Relaxed structures from a DFT study of the aqueous cleavage of the Si-O bond of Si(OSiH3)2(CH3)-OSiH3 (a cluster model of a low-k organosilicate) by HF with H3O⁺; 3 further explicit waters, its parts already together

They can include metastable forms and fragments. Learned potentials proposed many of the starting structures.

An intermediate (1 C, 1 F, 22 H, 7 O and 4 Si atoms, charge +1, singlet), relaxed in B3LYP-D4 in a continuum of water:
35
pbc="F F F"
C 0.83 -0.759 1.569
Si -0.281 -0.768 0.09
O -0.174 0.484 -1.003
Si -0.502 0.619 -2.626
O -1.547 0.443 1.163
Si -3.216 0.256 1.187
O -1.636 -1.698 -0.023
Si -2.14 -3.103 -0.727
F 0.662 -1.837 -0.879
O 3.145 -0.878 -1.433
O -0.489 2.632 2.064
O 3.511 1.003 0.175
O 1.432 2.465 0.044
H 1.775 -1.282 1.371
H 1.052 0.271 1.883
H 0.321 -1.256 2.41
H -1.77 -0.081 -2.934
H -0.623 2.064 -2.919
H 0.598 0.035 -3.428
H -3.591 -0.963 1.931
H -3.732 1.45 1.899
H -3.758 0.227 -0.188
H -1.382 -4.254 -0.182
H -3.577 -3.252 -0.403
H -1.964 -3.041 -2.197
H 2.279 -1.315 -1.272
H 1.538 3.239 -0.533
H 3.815 -1.573 -1.33
H 3.353 0.188 -0.483
H -0.123 2.525 2.956
H -1.148 1.296 1.547
H 2.686 1.629 0.132
H 3.564 0.65 1.081
H 0.801 1.861 -0.414
H 0.29 2.721 1.47
